DFT results

Task: estimate the LAK with a full core hole on r²SCAN geometries result for an O atom (neighbours Ga at 1.86 Å (which has 4 O), Ga at 1.86 Å (4 O), In at 2.11 Å (5 O)) in amorphous InGaZnO4 of low density (5.24 g/cm³) (defect-free, quenched sample 1, 1 eV broadening, energy scale calibrated to ZnO's measured peak) (remark: not checked against measurements; a learned potential made the glass).
Answer: peak cross-section of the O K-edge absorption (1st of 2 peaks) 0.88 Mb and peak cross-section of the O K-edge absorption (2nd of 2 peaks) 1.11 Mb

Q: What does r²SCAN with a full core hole give for an O atom (neighbours Ga at 1.83 Å (which has 5 O), In at 2.08 Å (5 O), In at 2.11 Å (6 O)) in amorphous oxide with a metal composition of In:Ga:Zn = 3:1:2 (melt-quench model no. 2, without defects, 1 eV smearing, energy calibration from the experimental ZnO peak position) (remark: not checked against measurements; a learned potential made the glass)?
A: The peak cross-section of the O K-edge absorption (1st of 4 peaks) is 1.17 Mb, the peak cross-section of the O K-edge absorption (2nd of 4 peaks) is 0.76 Mb, the peak cross-section of the O K-edge absorption (3rd of 4 peaks) is 0.64 Mb and the peak cross-section of the O K-edge absorption (4th of 4 peaks) is 0.46 Mb.

Q: What does r²SCAN with half a core hole give for an O atom (neighbours In at 2.09 Å (which has 6 O), In at 2.11 Å (6 O), In at 2.24 Å (5 O), In at 2.26 Å (6 O); 3.19 Å from the defect) at an O vacancy (charge +2; the missing O was bonded to 1 In and 2 Ga; nearest metals Ga at 1.9 Å, In at 2.5 Å, Ga at 2.7 Å, In at 3.4 Å and Ga at 3.5 Å) in a-In-Ga-O (cation ratio In:Ga = 1:1) (broadened by 1 eV, energy scale aligned to the experimental peak of ZnO) (remark: not checked against measurements; a learned potential made the glass; includes a lasting rearrangement of the glass)?
A: The peak cross-section of the O K-edge absorption (1st of 2 peaks) is 0.93 Mb and the peak cross-section of the O K-edge absorption (2nd of 2 peaks) is 0.89 Mb.

Task: estimate the LAK with a full core hole on r²SCAN geometries result for an O atom (neighbours Ga at 1.93 Å (which has 4 O), Zn at 1.94 Å (3 O), Zn at 2.00 Å (4 O), Zn at 2.16 Å (4 O); 2.61 Å from the defect) at an O vacancy (charge +2; the missing O was bonded to 2 In and 2 Zn; nearest metals Zn at 2.3 Å, In at 2.5 Å, Zn at 2.6 Å, In at 3.1 Å and In at 3.3 Å) in amorphous oxide with a metal composition of In:Ga:Zn = 4:2:3 (broadened by 1 eV, energy scale aligned to the experimental peak of ZnO) (remark: not checked against measurements; a learned potential made the glass).
Answer: peak cross-section of the O K-edge absorption (1st of 3 peaks) 1.23 Mb, peak cross-section of the O K-edge absorption (2nd of 3 peaks) 0.74 Mb and peak cross-section of the O K-edge absorption (3rd of 3 peaks) 0.55 Mb

Q: What does r²SCAN with a full core hole give for an O atom (neighbours In at 2.04 Å (which has 5 O), In at 2.14 Å (6 O), In at 2.17 Å (6 O)) in amorphous oxide with a metal composition of In:Ga:Zn = 10:1:1 (quenched structure 3 without defects, reorganized into a lower-energy form, spectrum broadened by 1 eV, energy scale aligned using the measured ZnO peak) (remark: not checked against measurements; a learned potential made the glass)?
A: The peak cross-section of the O K-edge absorption (1st of 3 peaks) is 1.11 Mb, the peak cross-section of the O K-edge absorption (2nd of 3 peaks) is 0.76 Mb and the peak cross-section of the O K-edge absorption (3rd of 3 peaks) is 0.72 Mb.

Task: estimate the r²SCAN with half a core hole result for an O atom (neighbours Zn at 1.99 Å (which has 4 O), In at 2.05 Å (4 O), In at 2.12 Å (5 O), Zn at 2.12 Å (4 O); 3.0 Å from the defect) at an O vacancy (charge 0; the missing O was bonded to 1 In, 1 Ga and 1 Zn; nearest metals Ga at 1.6 Å, Zn at 1.6 Å, In at 2.0 Å, In at 3.5 Å and Ga at 3.6 Å) in amorphous In-Ga-Zn oxide (In:Ga:Zn = 2:1:2) (1 eV broadening, energy scale calibrated to ZnO's measured peak) (remark: not checked against measurements; a learned potential made the glass).
Answer: peak cross-section of the O K-edge absorption (1st of 3 peaks) 0.83 Mb, peak cross-section of the O K-edge absorption (2nd of 3 peaks) 0.85 Mb and peak cross-section of the O K-edge absorption (3rd of 3 peaks) 0.77 Mb

Q: What does LAK with a full core hole on r²SCAN geometries give for an O atom (neighbours In at 2.00 Å (which has 5 O), In at 2.07 Å (5 O), In at 2.10 Å (6 O)) in a-In-Ga-O (cation ratio In:Ga = 3:1) (melt-quench model no. 2, without defects, 1 eV smearing, energy calibration from the experimental ZnO peak position) (remark: not checked against measurements; a learned potential made the glass)?
A: The peak cross-section of the O K-edge absorption (1st of 2 peaks) is 1.05 Mb and the peak cross-section of the O K-edge absorption (2nd of 2 peaks) is 0.87 Mb.

Q: What does r²SCAN with half a core hole give for an O atom (neighbours Ga at 1.86 Å (which has 4 O), Ga at 1.89 Å (5 O), Ga at 1.94 Å (5 O)) in amorphous Ga2O3 (defect-free, quenched sample 1, 1 eV broadening, energy scale calibrated to ZnO's measured peak) (remark: not checked against measurements; a learned potential made the glass)?
A: The peak cross-section of the O K-edge absorption (1st of 3 peaks) is 1.27 Mb, the peak cross-section of the O K-edge absorption (2nd of 3 peaks) is 1.34 Mb and the peak cross-section of the O K-edge absorption (3rd of 3 peaks) is 0.43 Mb.

Task: estimate the LAK with a full core hole on r²SCAN geometries result for the mean spectrum of 8 random O atoms in amorphous oxide with a metal composition of In:Ga:Zn = 2:1:1 (melt-quench model no. 4, without defects, 1 eV smearing, energy calibration from the experimental ZnO peak position) (remark: not checked against measurements; a learned potential made the glass).
Answer: peak cross-section of the O K-edge absorption (1st of 2 peaks) 0.86 Mb and peak cross-section of the O K-edge absorption (2nd of 2 peaks) 0.69 Mb

Q: What does LAK with a full core hole on r²SCAN geometries give for an O atom (neighbours In at 2.11 Å (which has 5 O), In at 2.11 Å (5 O), In at 2.15 Å (5 O), In at 2.30 Å (5 O)) in amorphous In2O3 (defect-free, quenched sample 3, 1 eV broadening, energy scale calibrated to ZnO's measured peak) (remark: not checked against measurements; a learned potential made the glass)?
A: The peak cross-section of the O K-edge absorption (1st of 3 peaks) is 1.31 Mb, the peak cross-section of the O K-edge absorption (2nd of 3 peaks) is 0.46 Mb and the peak cross-section of the O K-edge absorption (3rd of 3 peaks) is 0.42 Mb.

Q: What does LAK with a full core hole on r²SCAN geometries give for an O atom (neighbours Ga at 1.84 Å (which has 5 O), In at 2.08 Å (6 O), In at 2.14 Å (6 O)) in amorphous oxide with a metal composition of In:Ga:Zn = 3:1:1 (melt-quench model no. 1, without defects, 1 eV smearing, energy calibration from the experimental ZnO peak position) (remark: not checked against measurements; a learned potential made the glass)?
A: The peak cross-section of the O K-edge absorption (1st of 2 peaks) is 0.79 Mb and the peak cross-section of the O K-edge absorption (2nd of 2 peaks) is 0.93 Mb.

Task: estimate the LAK with a full core hole on r²SCAN geometries result for an O atom (neighbours Ga at 1.91 Å (which has 4 O), Ga at 1.95 Å (5 O), Zn at 2.20 Å (5 O), In at 2.33 Å (6 O)) in amorphous oxide with a metal composition of In:Ga:Zn = 1:3:2 (melt-quench model no. 1, without defects, 1 eV smearing, energy calibration from the experimental ZnO peak position) (remark: not checked against measurements; a learned potential made the glass).
Answer: peak cross-section of the O K-edge absorption (1st of 4 peaks) 1.08 Mb, peak cross-section of the O K-edge absorption (2nd of 4 peaks) 1.13 Mb, peak cross-section of the O K-edge absorption (3rd of 4 peaks) 0.60 Mb and peak cross-section of the O K-edge absorption (4th of 4 peaks) 0.31 Mb